Calculated properties

Crystal  Space group  Case  Functional  Remark  Result
monoclinic HfO2  P21/c  Li on Hf's site, net spin 3 μB at charge +2 and 2 μB at charge +1  DD-r2SCAN  the same atoms are lower as another defect; the spin is unsure; the host also self-traps holes; from an extrapolated curve; such barriers missed their lab check, and real ones can be far lower  classical hole capture barrier at charge +1 from the configuration coordinate diagram 0.04 eV; Marcus barrier for hole capture in charge state +1 0.05 eV
wurtzite gallium mononitride  P63mc  interstitial W, total spin moment of 1 μB in the +1 charge state and 0 μB in the 0 charge state  DD-r2SCAN  the same atoms are lower as another defect; such barriers missed their lab check, and real ones can be far lower  E_b,n (classical, CC diagram, q = +1 before capture) 0.00 eV; Marcus barrier for electron capture in charge state +1 0.01 eV
indium gallium zinc oxide  P2/m  W on the In site, ordered-cation cell, In site, coordination number 6 (O), d_avg = 2.19 Å, M = 1 μB (q = +2), M = 2 μB (q = +1)  DD-r2SCAN  such barriers missed their lab check, and real ones can be far lower  E_b,n (classical, CC diagram, q = +2 before capture) 0.00 eV; Marcus barrier for electron capture in charge state +2 0.00 eV; Marcus barrier for hole capture in charge state +1 1.03 eV
alpha-quartz silicon(IV) oxide  -  vacancy on the Si sublattice, spin magnetic moments of 1 and 0 μB in charge states -3 and -4, respectively, metastable in charge state -4  HSE06  an unsure charge correction; one vibration describes it poorly; such barriers missed their lab check, and real ones can be far lower  E_b,n (classical, CC diagram, q = -3 before capture) 0.01 eV; Marcus barrier for electron capture in charge state -3 0.07 eV
diamond cubic elemental silicon  Fd-3m  complex of substitutional Al and substitutional Au, total spin moment of 1 μB in the -1 charge state and 0 μB in the -2 charge state  r2SCAN  one charge would lose its carrier to a band; such barriers missed their lab check, and real ones can be far lower  E_b,n (classical, CC diagram, q = -1 before capture) 0.05 eV; Marcus barrier for electron capture in charge state -1 0.05 eV; Marcus barrier for hole capture in charge state -2 1.36 eV
4H-carborundum  -  Co on the Si site, hexagonal Si site, spin moment 4 μB in charge state -1 and 3 μB in charge state -2  HSE06  the spin is unsure; such barriers missed their lab check, and real ones can be far lower  E_b,n (classical, CC diagram, q = -1 before capture) 1.08 eV; Marcus barrier for electron capture in charge state -1 1.00 eV; Marcus barrier for hole capture in charge state -2 2.43 eV
beta-Ga2O3  C2/m  Cr on Ga's site, on the Ga site with 6 O neighbours at a mean 2.00 Å, net spin 2 μB at charge +1 and 3 μB at charge 0  HISS  the host also self-traps holes; such barriers missed their lab check, and real ones can be far lower  classical hole capture barrier at charge 0 from the configuration coordinate diagram 0.03 eV; Marcus barrier for hole capture in charge state 0 0.02 eV
diamond-cubic Ge  Fd-3m  Hg on Ge's site, net spin 1 μB at charge -1 and 0 μB at charge -2  r2SCAN  the carrier changes its orbital on the way; depends on the cell's size; such barriers missed their lab check, and real ones can be far lower  E_b,n (classical, CC diagram, q = -1 before capture) 0.13 eV; Marcus barrier for electron capture in charge state -1 0.24 eV; Marcus barrier for hole capture in charge state -2 0.47 eV
β-trisilicon tetranitride  -  Re on the Si site, spin magnetic moments of 0 and 1 μB in charge states -1 and -2, respectively, metastable in charge state -2  r2SCAN  one charge is never the lowest (negative U); the carrier changes its orbital on the way; from an extrapolated curve; such barriers missed their lab check, and real ones can be far lower  E_b,n (classical, CC diagram, q = -1 before capture) 0.01 eV